Q: What does r²SCAN give for an O atom (bonded to 1 In and 2 Zn; 3.27 Å from the defect) at interstitial H (charge -1; as a hydroxyl; nearest metals Zn at 2.4 Å, Zn at 2.4 Å, Zn at 2.5 Å, In at 2.7 Å and Ga at 2.8 Å) in InGaZnO4 in the amorphous phase (remark: such values missed their lab check; a learned potential made the glass; metals trap two of the electrons, and in HSE06 such forms are almost never as stable as charge +1; includes a lasting rearrangement of the glass)?
A: The C_Q(¹⁷O) is 5.20 MHz and the quadrupolar asymmetry parameter ηQ is 0.56.

Task: estimate the r2SCAN with semicore states result for an O atom (bonded to 4 In at 2.18 to 2.31 Å) in amorphous In-Ga-Zn oxide (In:Ga:Zn = 4:2:3) (defect-free, quenched sample 3) (remark: such values missed their lab check; a learned potential made the glass).
Answer: C_Q(¹⁷O) -2.30 MHz